{"compound": "DyCo(CN)6(11-20) surface", "space_group": "P6_3/mmc, #194", "system": "outermost layer 2 C, subsurface 2 N and DyCoC2N2, from the bulk band edges", "method": "HSE", "remark": "4f levels left out", "EA [eV]": 1.49}
{"compound": "U(P2S6)2(101) surface", "space_group": "I4_1/a, #88", "system": "outermost layer 2 S, subsurface S and P, from the bulk band edges", "method": "HSE", "EA [eV]": 4.66}
{"compound": "quadruple perovskite YCu3Fe4O12", "space_group": "Im-3", "system": "(100) surface, ending in half a plane of Fe over 2 O, from the bulk band edges", "method": "r2SCAN+U", "EA [eV]": 5.61}
{"compound": "ilmenite-type ZnTiO3(10-17) surface", "space_group": "R-3, #148", "system": "outermost layer O, subsurface Zn, O and Ti2O2, from the bulk band edges", "method": "r²SCAN", "EA [eV]": 3.85}
{"compound": "CaIr2P2(0001) surface", "space_group": "P3_221, #154", "system": "outermost layer half a plane of CaIr, subsurface P, from the bulk band edges", "method": "HSE", "EA [eV]": 3.88}
{"compound": "ordered In0.5Ga0.5N(110) surface", "space_group": "Pmc2_1, #26", "system": "outermost layer InGaN2, subsurface InGaN2, from the bulk band edges", "method": "r²SCAN", "EA [eV]": 4.54}
{"compound": "delafossite AgAlO2(01-12) surface", "space_group": "R-3m, #166", "system": "outermost layer O, subsurface AgAl, from the bulk band edges", "method": "r²SCAN", "EA [eV]": 3.76}
{"compound": "Zn4O3S(001) surface", "space_group": "I-42m, #121", "system": "outermost layer half a plane of Zn, subsurface OS, from the bulk band edges", "method": "r²SCAN", "EA [eV]": 4.36}
{"compound": "Rb4CuSi2O7(10-1) surface", "space_group": "P-1, #2", "system": "outermost layer Rb, subsurface Rb and 2 O, from the bulk band edges", "method": "r²SCAN", "EA [eV]": 1.44}
{"compound": "V2SiO4(110) surface", "space_group": "Pnma, #62", "system": "outermost layer 2 O, subsurface SiO, from the bulk band edges", "method": "HSE", "EA [eV]": 2.28}
{"compound": "CrTi2O5(010) surface", "space_group": "P-1, #2", "system": "outermost layer Cr2O2, subsurface O, from the bulk band edges", "method": "HSE", "EA [eV]": 2.78}
{"compound": "delafossite AgInO2(01-12) surface", "space_group": "R-3m, #166", "system": "outermost layer O, subsurface AgIn, from the bulk band edges", "method": "r²SCAN", "EA [eV]": 4.91}
{"compound": "BaCaGeS4(010) surface", "space_group": "P2_1/m, #11", "system": "outermost layer half a plane of S, subsurface BaCaGeS2 and 2 S, from the bulk band edges", "method": "r2SCAN+rVV10", "EA [eV]": 3.30}
{"compound": "Na6Be8O11", "space_group": "P-1", "system": "(100) surface, ending in 2 Be over Be, from the bulk band edges", "method": "HSE", "EA [eV]": 0.62}
{"compound": "Ba3Al4O9", "space_group": "P-1", "system": "(100) surface, ending in BaO over Ba, from the bulk band edges", "method": "r²SCAN", "EA [eV]": 0.50}
{"compound": "CaBiVO5(011) surface", "space_group": "Pbca, #61", "system": "outermost layer O, subsurface O, CaV, O, O and BiO2, from the bulk band edges", "method": "HSE", "EA [eV]": 2.72}
{"compound": "VO(AsO4)", "space_group": "Pnma, #62", "system": "(100) facet, outermost layer O, subsurface O2As, from the bulk band edges", "method": "HSE", "EA [eV]": 6.48}
{"compound": "rocksalt CrN(111) surface", "space_group": "Fm-3m, #225", "system": "outermost layer half a plane of Cr, subsurface N, from the bulk band edges", "method": "r²SCAN", "EA [eV]": 3.95}
{"compound": "CrF4(310) surface", "space_group": "C2/c, #15", "system": "outermost layer F, subsurface F and 2 F, from the bulk band edges", "method": "r2SCAN+U+rVV10", "EA [eV]": 8.03}
{"compound": "BaRuO4F(001) surface", "space_group": "P-1, #2", "system": "outermost layer 2 O, subsurface Ru, from the bulk band edges", "method": "HSE", "EA [eV]": 4.94}
{"compound": "BaMgNiF6(10-10) surface", "space_group": "P-31c, #163", "system": "outermost layer half a plane of Ba2F4, subsurface MgNi, from the bulk band edges", "method": "r2SCAN+U", "EA [eV]": 1.49}
{"compound": "CaYCuTe3(100) surface", "space_group": "P2_1/m, #11", "system": "outermost layer CuTe, subsurface Ca, from the bulk band edges", "method": "HSE", "EA [eV]": 5.18}
{"compound": "C18H12Lu2O14(110) surface", "space_group": "P-1, #2", "system": "outermost layer half a plane of H2O2, subsurface H, half a plane of H2O2 and 2 C, from the bulk band edges", "method": "r2SCAN+rVV10", "EA [eV]": 3.70}
{"compound": "ordered Mg0.5Cd0.5Te(100) surface", "space_group": "P-4m2, #115", "system": "outermost layer half a plane of CdTe, subsurface MgTe, from the bulk band edges", "method": "r2SCAN+rVV10", "EA [eV]": 3.91}